Computed values

Task: estimate the MACE-MPA-0+D3(BJ) (machine-learned potential) result for Al6 As8 Ga1 In1 (P1, no. 1).
Answer: ΔH_f -0.37 eV atom⁻¹

Task: estimate the LDA result for As1 P1 Si1 Zn1 (R3m, no. 160).
Answer: ΔH_f -0.18 eV atom⁻¹

Task: estimate the PBE+D3(BJ) result for a sheet of MoSeTe (Pm) (1 layer).
Answer: ΔH_f -0.36 eV atom⁻¹

Q: What does SCAN give for Mo2 S2 Sb1 (P21/m, no. 11) (remark: doubtful: it includes the strain energy of another functional's geometry)?
A: The ΔH_f is -0.58 eV atom⁻¹.

Q: What does LDA give for ScGeBiTe4 (R3m)?
A: The ΔH_f is -0.54 eV atom⁻¹.

Task: estimate the r2SCAN result for C2 Cr1 Hf4 N4 Ti1 (Amm2, no. 38) (remark: doubtful: it includes the strain energy of another functional's geometry).
Answer: ΔH_f -1.53 eV atom⁻¹

Task: estimate the PET-OMAD-S (machine-learned potential) result for S1 Si1 Zr1 (P4/nmm, no. 129).
Answer: ΔH_f -1.35 eV atom⁻¹

Q: What does PBEsol give for Hf1 O8 Sn1 Zr2 (P-1, no. 2)?
A: The ΔH_f is -3.04 eV atom⁻¹.